First-principles data

A neutral Co vacancy in CoSi2 (Fm-3m) (removed Co referred to the pure element) was studied in r²SCAN+rVV10 on rescaled r²SCAN geometries (remark: not checked against measurements), where its formation enthalpy equals 2.10 eV.
Within PBEsol on rescaled r²SCAN geometries, neutral $\mathrm{V_{Si}}$ in NbSi$_{2}$ (#180) (Δμ_Si = 0 relative to the pure element) (remark: not checked against measurements) is found to have a formation enthalpy of 2.78 eV.